[DFT-PBEsol] Sb2Te2Se, freestanding sheet: ionization energy = 4.98 eV
[DFT-r2SCAN] As2Te3, sheet, +1.2% biaxial strain in its plane: ionization energy = 4.95 eV
[DFT-PBE] CaH4ZnO4, freestanding sheet, in-plane strain: +0.5%, biaxial: ionization energy = 4.38 eV
[DFT-r2SCAN] Ga2SeS, freestanding sheet, in-plane strain: +2%, biaxial (remark: doubtful): ionization energy = 6.34 eV
[DFT-PBE] Bi2MnTe4, freestanding sheet: ionization energy = 4.81 eV
[DFT-PBEsol] cadmium(II) iodide, freestanding sheet, in-plane strain: +3%, biaxial: ionization energy = 6.49 eV
[DFT-PBE] BiCdO2Cl, freestanding sheet: ionization energy = 6.83 eV
[DFT-PBEsol] Mo2WS4TeSe, freestanding sheet, in-plane strain: +1.5%, biaxial (remark: doubtful): ionization energy = 5.29 eV
[DFT-r2SCAN] SnSiS2Se2, sheet (remark: doubtful): ionization energy = 6.30 eV
[PW91] MoWO6, freestanding sheet, uniaxial strain of -1.2% parallel to the shortest primitive vector (remark: doubtful): ionization energy = 8.05 eV
[DFT-PBEsol] BiSbTe3, freestanding sheet: ionization energy = 5.27 eV
[DFT (LDA)] GaInSSe, freestanding sheet (remark: doubtful): ionization energy = 6.18 eV
[DFT-PBEsol] SnS2, sheet: ionization energy = 6.73 eV
[LAK] ScGe2SbS5, sheet (remark: doubtful): ionization energy = 6.68 eV
[HSE06@PBE] MoSeTe, freestanding sheet, in-plane strain: +2%, biaxial (remark: doubtful): ionization energy = 5.61 eV
[HSEsol] tungsten telluride, freestanding sheet, in-plane strain: +1%, biaxial: ionization energy = 5.10 eV
[DFT-PBE] GeGaSbTe4, sheet (remark: doubtful): ionization energy = 5.01 eV
[PBE+D3(BJ)] magnesium bromide, freestanding sheet: ionization energy = 7.16 eV
[DFT (LDA)] tungsten disulphide, freestanding sheet, in-plane strain: +3%, biaxial: ionization energy = 5.84 eV
[DFT-PBEsol] Al8Te2Se5S, freestanding sheet: ionization energy = 5.64 eV
[PBE0] GeBiInTe4, freestanding sheet, in-plane strain: -1%, biaxial (remark: doubtful): ionization energy = 5.47 eV
[DFT-r2SCAN] molybdenum(VI) oxide, freestanding sheet, uniaxial strain of -0.5% in the sheet plane, transverse to the shortest primitive vector: ionization energy = 8.86 eV
[HSE06@PBE] PbBr2, sheet: ionization energy = 7.49 eV
[DFT (LDA)] GST124, freestanding sheet, uniaxial strain of +2% parallel to the shortest primitive vector (remark: doubtful): ionization energy = 4.84 eV
[DFT-r2SCAN] MoWTe4, sheet: ionization energy = 4.90 eV
[WC] TiSSe, freestanding sheet, keeping the SnSSe lattice: ionization energy = 5.97 eV
[DFT-PBEsol] Hf2TiSnS8, sheet, +0.5% uniaxial strain in its plane, at right angles to a shortest lattice vector: ionization energy = 6.34 eV
[DFT-PBE] Al2SeS, freestanding sheet (remark: doubtful): ionization energy = 6.04 eV
[DFT-PBE] GeBi2Te4, sheet, +0.5% biaxial strain in its plane (remark: doubtful): ionization energy = 4.64 eV
[PBE+D2] Sb2STe2, freestanding sheet, in-plane strain: +1.5%, biaxial (remark: doubtful): ionization energy = 5.84 eV
[DFT-HSE06] Bi2Sb2SeTe5, freestanding sheet (remark: doubtful): ionization energy = 5.56 eV
[DFT-PBE] stannous oxide, freestanding sheet, in-plane strain: +1%, biaxial: ionization energy = 5.30 eV